compound & case & theory & remark & log10 of the forward reaction rate per site in s⁻¹ at unit coverages and 200 °C & log10 of the forward reaction rate per site in s⁻¹ at unit coverages and 300 °C & log10 of the forward reaction rate per site in s⁻¹ at unit coverages and 400 °C & log₁₀(k_−1/s⁻¹), reverse step, per site with θ = 1 for each reacting adsorbate, T = 300 °C \\
\hline
reaction Ru(acac)2(CO)2* + O* → Ru(acac)(CO)2* + CH3C(O)2CHC(CH3)O* on Ru(10-11) & acac: acetylacetonate & harmonic transition-state theory on optB88-vdW//rev-vdW-DF2 & the same calculation in rev-vdW-DF2 missed its lab check on barriers; the saddle is only one stage's, and another may be higher; the barrier may be far too high, as the path may not begin at the reactant's lowest pose; DFT didn't follow the whole path & -7.3 & -3.8 & -1.4 & -5.9 \\
step SiF* + H* → HF* + Si* on the (100) facet of Ir & - & harmonic transition-state theory on optB88-vdW//rev-vdW-DF2 & the same calculation in rev-vdW-DF2 missed its lab check on barriers & -11.3 & -7.0 & -4.0 & 9.6 \\
the reaction RhCl(CO)2* + O* → RhCl(CO)* + CO2* on Rh(100) & - & harmonic transition-state theory on rev-vdW-DF2 & this method missed its lab check on barriers; the saddle is only one stage's, and another may be higher; a lower path, on which other bonds change too, may exist; DFT didn't follow the whole path & -1.1 & 1.4 & 3.1 & 5.6 \\